Calculated properties

Calculations on In_{Si}-Vac_{Si} in silicon-I (charge -2, spin 1/2, about C2h symmetry, nucleus: Si with 4 Si at 2.35 to 2.36 Å, 3.91 Å from the atom with the most spin, mean of 4 alike) with r2SCAN on HSE06 geometries (remark: the isotropic part lacks core polarization) yield an isotropic ²⁹Si hyperfine coupling a of -10.5 MHz and an axial ²⁹Si hyperfine coupling b (A∥ = a + 2b) of -2.08 MHz.
With r2SCAN on HSE06 geometries, we obtain for Vac_{C}-Vac_{Si} in β-silicon carbide (3C polytype, charge -1, spin 1/2, about Cs symmetry, nucleus: Si with 4 C at 1.88 to 1.89 Å, 4.63 Å from the atom with the most spin, mean of 2 alike) (remark: the isotropic part lacks core polarization) an isotropic ²⁹Si hyperfine coupling a of -6.30 MHz and an axial ²⁹Si hyperfine coupling b (A∥ = a + 2b) of -1.18 MHz.
Calculations on the N_{Si} defect in beta-silicon nitride (charge 0, spin 1/2, about C1 symmetry, nucleus: Si with 4 N at 1.71 to 1.77 Å, 2.63 Å from the atom with the most spin) with DD-PBE0 on HSE06 geometries (remark: the isotropic part lacks core polarization) yield an isotropic ²⁹Si hyperfine coupling a of -30.6 MHz and an axial ²⁹Si hyperfine coupling b (A∥ = a + 2b) of -2.48 MHz.
Calculations on Al on Si's site next to a vacancy of N in Si2N2O (space group Cmc21) (charge +1, spin 1/2, about C1 symmetry, nucleus: Si with 1 O at 1.59 Å and 2 N at 1.69 to 1.70 Å, with the most spin) with HSE06 hybrid DFT (remark: this charge is never the stable one; not fully relaxed; the isotropic part lacks core polarization) yield an isotropic ²⁹Si hyperfine coupling a of -235 MHz and an axial ²⁹Si hyperfine coupling b (A∥ = a + 2b) of -28.2 MHz.
Calculations on P on Si's site next to a vacancy of Si in alpha-quartz SiO2 (space group P3221) (charge 0, spin 1/2, about C1 symmetry, nucleus: Si with 4 O at 1.60 to 1.69 Å, 2.44 Å from the atom with the most spin) with r2SCAN on HSE06 geometries (remark: the isotropic part lacks core polarization) yield an isotropic ²⁹Si hyperfine coupling a of 12.0 MHz and an axial ²⁹Si hyperfine coupling b (A∥ = a + 2b) of 0.73 MHz.